First-principles data

r²SCAN gives In$_4$SiO$_8$ in C2/m, #12 a K$_0$ of 75 GPa.
r2SCAN+rVV10 gives the (111) surface plane of C$_4$S$_6$ in P2$_1$/c, #14 a surface formation energy of 0.2 J/m^2.
r2SCAN+rVV10 predicts that InAlSe2 in I4/mcm has an atomic volume of 25 Å³/atom.
r2SCAN+rVV10 gives wolframite-type MnMoO4 in P2/c a maximum atomic magnetic moment μ$_{max}$ of 3.92 Bohr magnetons, a saturation magnetic polarisation J$_s$ of 0.00 T and an energetic preference for ferromagnetism over the lowest-lying alternative ordering of -39 meV per magnetic atom.
r2SCAN+rVV10 predicts that the (110) surface of Zr3Zn3N in Fd-3m has a surface formation energy of 2.2 J/m^2.
GGA-PBEsol predicts that Ti3MoGa2 in P-3m1 has a total magnetic moment per atom of 0.0 μB/atom.
r²SCAN predicts that TiV$_2$C$_3$ in Immm, #71 has a total magnetic moment per atom of 0.0 μB/atom.
r2SCAN+rVV10 predicts that the (011) surface plane of Na$_3$GeTe$_3$ in P2$_1$/c, #14 has a surface formation energy of 0.3 J/m^2.
r²SCAN gives ZrCu2Si2 in I4/mmm an atomic volume of 14 Å³/atom.
r²SCAN gives dilute-limit In incorporation in C40 NbSi$_2$ a solution energy of In of 1.43 eV, an In solution enthalpy at saturation of 1.43 eV and an In impurity relaxation volume Ω$_{rel}$ of 9.5 Å^3.
r²SCAN predicts that LaFe2Al2B in P4/mmm has a total magnetic moment per atom of 0.0 μB/atom.
r²SCAN gives the (10-14) surface of Ra3In4O9 in R-3m a surface formation energy of 1.0 J/m^2.